## tetragonal TiBaO3 (P4mm), palladium substitutional on barium (Pd_Ba)
r²SCAN with HSE06 band edges results
remark: the perfect host is probably unstable at 0 K; less sure for a partly filled d or f shell; the host's gap is unsure
transition level above valence band (+2/+1): 0.84 eV
transition level below conduction band (+2/+1): 2.46 eV
transition level above valence band (+1/0): 1.11 eV
transition level below conduction band (+1/0): 2.20 eV

## GeAsSe (Pnna), interstitial B
DD-RSH-CAM results
remark: a lower state may be missing; the guest may have taken a host atom's site; a charge may not be stable; this method missed its lab check
transition level above valence band (+3/+1): 0.19 eV
transition level above valence band (+1/0): 1.38 eV
transition level below conduction band (+1/0): 1.08 eV

## sapphire (Al2O3), mercury substitutional on aluminum (Hg_Al), total magnetization (μB): 2 for q = +1, 1 for q = 0
DFT-r2SCAN results
remark: this method missed its lab check
transition level above valence band (+1/0): 1.04 eV
transition level below conduction band (+1/0): 6.11 eV

## Al3InAs4 (P-43m), interstitial cobalt (Co_i), ordered phase of the alloy
r²SCAN with HSE06 band edges results
remark: a lower state may be missing; less sure for a partly filled d or f shell; a charge may not be stable
transition level above valence band (+2/+1): 0.07 eV
transition level below conduction band (+2/+1): 2.08 eV

## luzonite Ga3AlAs4 (P-43m), Re on Al's site, an ordered alloy
DFT-HSE06 results
remark: spin-orbit coupling matters here, and is left out; less sure for a partly filled d or f shell
transition level above valence band (+1/0): 0.38 eV
transition level below conduction band (+1/0): 1.30 eV

## interstitial Ir in amorphous Na2Si2O5, averaged over the lowest-energy site in each cell
r²SCAN+rVV10 on r²SCAN geometries results
remark: not checked against measurements; a learned potential made the glass
transition level above valence band (+3/+2): 0.56 eV
transition level above valence band (+2/+1): 2.17 eV
transition level above valence band (+1/0): 2.46 eV
transition level above valence band (0/-1): 3.01 eV

## AlInP2 (P-4m2), carbon substitutional on indium (C_In)
r²SCAN with HSE06 band edges results
remark: this method missed its lab check
transition level above valence band (+1/0): 1.27 eV
transition level below conduction band (+1/0): 1.00 eV
transition level above valence band (0/-1): 1.56 eV
transition level below conduction band (0/-1): 0.71 eV

## isolated Co atom dissolved in a-SiOC (9% C, no H), averaged over the lowest-energy site in each cell
r²SCAN+rVV10 on r²SCAN geometries results
remark: not checked against measurements; the glass is a bond-switching model
transition level above valence band (+2/+1): 1.31 eV
transition level above valence band (+1/0): 2.37 eV
transition level above valence band (0/-1): 3.65 eV

## wurtzite ZnO (P63mc), Cu on Zn's site next to a vacancy of Zn, net spin 2 μB at charge -1 and 1 μB at charge -2, in a metastable form at charge -1
DFT-r2SCAN results
remark: this method missed its lab check
transition level above valence band (-1/-2): 0.85 eV
transition level below conduction band (-1/-2): 0.41 eV

## trigonal YOF, cobalt substitutional on yttrium (Co_Y)
DD-RSH-CAM results
remark: less sure for a partly filled d or f shell; the carriers may be the host's own; a charge may not be stable; the host's gap may be too wide; this method missed its lab check
transition level above valence band (+3/0): 2.20 eV
transition level below conduction band (+3/0): 6.32 eV
transition level above valence band (-2/-4): 8.08 eV
transition level below conduction band (-2/-4): 0.45 eV

## Zn3MgSe4 (P-43m), aluminum substitutional on magnesium (Al_Mg), ordered phase of the alloy
HSE06 + a hydrogenic model with r²SCAN's band mass results
remark: the host's gap may be too narrow; this method missed its lab check
transition level above valence band (+1/0): 2.61 eV
transition level below conduction band (+1/0): 0.03 eV

## galena (PbS) (Fm-3m), P on S's site
HSE06 + a hydrogenic model with r²SCAN's band mass results
remark: spin-orbit coupling matters here, and is left out; this method missed its lab check
transition level above valence band (0/-1): 0.00 eV
transition level below conduction band (0/-1): 0.80 eV

## an extra Ga atom in amorphous LaAlO3, mean over cells' lowest sites
HSE06 on r²SCAN geometries results
remark: not checked against measurements; a learned potential made the glass; charge or spin leaves the guest in some cells
transition level above valence band (+1/0): 4.37 eV

## zircon-type HfSiO4, complex formed by a titanium substitutional on hafnium and a vacant silicon site (Ti_Hf–Va_Si), energetically preferred configuration in each charge state
DD-r²SCAN results
remark: not checked against measurements
transition level above valence band (-1/-3): 3.52 eV
pressure coefficient of the transition level's height above the valence band (-1/-3): 14 meV/GPa
pressure coefficient of the transition level's depth below the conduction band (-1/-3): 10 meV/GPa

## interstitial Mo in amorphous SrTiO3, averaged over the lowest-energy site in each cell
DD-PBE0 on r²SCAN geometries results
remark: not checked against measurements; a learned potential made the glass
transition level above valence band (+6/+5): 2.03 eV
transition level above valence band (+5/+4): 2.70 eV
transition level above valence band (+4/+3): 3.31 eV

## c-BN, vanadium substitutional on boron
DFT-HSE06 results
remark: less sure for a partly filled d or f shell; the host's gap may be too narrow; this method missed its lab check
transition level above valence band (+1/0): 1.91 eV
transition level below conduction band (+1/0): 3.88 eV
transition level above valence band (0/-1): 5.45 eV
transition level below conduction band (0/-1): 0.34 eV